Calculated properties

| Compound | Space group | System | Theory | Remark | Longest distance from Mn to its first shell of neighbours [Å] | Strain normal to the (100) plane [%] |
|---|---|---|---|---|---|---|
| Mn13Fe3 | #38 | (100) in-plane biaxial strain of +1.2% | DFT (PBEsol) | doubtful | 2.536 | -1.251 |